DFT results

SrCaAu₂P₂ [P-3m1, trigonal] by PBEsol -> formation energy per atom -0.9 eV/atom
AgGeBi [P3m1] by AM05 (remark: doubtful: it includes the strain energy of another functional's geometry) -> formation energy per atom 0.2 eV/atom
ZrTaSi [Imma] by PET-OMAD-S (machine-learned potential) -> formation energy per atom -0.5 eV/atom
Pd2Au2Al [I4/mmm] by PBEsol -> formation energy per atom -0.5 eV/atom
YTaN₂O [Fmm2, orthorhombic] by MACE-MPA-0 (machine-learned potential) -> formation energy per atom -1.9 eV/atom
MgZnSi₂As₄ [I-4, tetragonal] by LDA -> formation energy per atom -0.2 eV/atom
LaCu₄Zn₂ [I4/mmm, tetragonal] by r2SCAN+rVV10 -> formation energy per atom -0.2 eV/atom
Ba2TlIO6 [R-3] by PBEsol -> formation energy per atom -1.7 eV/atom